{"formula": "Sn2Ge2SSe3", "sg": "Pm", "case": "+1.5% biaxial strain in the (001) plane", "xc": "HSE06@PBE", "calculated smallest direct gap [eV]": 1.683}
{"formula": "Mo3WSe3Te5", "sg": "P3m1", "case": "under +3.38% shear between [1-100] and [0001]", "xc": "rev-vdW-DF2", "mean distance to the nearest neighbour [Å]": 2.653, "shortest distance from Te to its first shell of neighbours [Å]": 2.711, "longest distance from Te to its first shell of neighbours [Å]": 2.726}
{"formula": "ordered Zr0.25Hf0.75Si", "sg": "Pm", "case": "at the lattice parameters of ZrTi3Si4", "xc": "DFT (LDA)", "density of states within about 0.2 eV of the Fermi level [states/eV per atom]": 0.215}
{"formula": "AlB2N2P", "sg": "P-6m2", "case": "at 3 GPa", "xc": "r²SCAN+D3(BJ)", "remark": "doubtful: the gap is so narrow that the bands may be crossed or inverted", "calculated smallest direct gap [eV]": 0.028}
{"formula": "L10 GaTi", "sg": "P4/mmm", "case": "(001)-plane biaxial strain: +2.4%", "xc": "PET-MAD-S 1.6 (machine-learned potential)", "remark": "without LO-TO splitting", "highest zone-center phonon [cm⁻¹]": 266}
{"formula": "NbW3S8", "sg": "P-6m2", "case": "(0001)-plane biaxial strain: +1.5%", "xc": "PBE+D3(BJ)", "strain normal to the (0001) plane [%]": -0.414}
{"formula": "Ta2VMn", "sg": "P2/m", "xc": "vdW-DF-cx", "remark": "without LO-TO splitting", "highest zone-center phonon [cm⁻¹]": 270}
{"formula": "Bi6SSe4Te4", "case": "sheet", "xc": "DFT-PBEsol", "remark": "doubtful", "electron affinity [eV]": 4.9}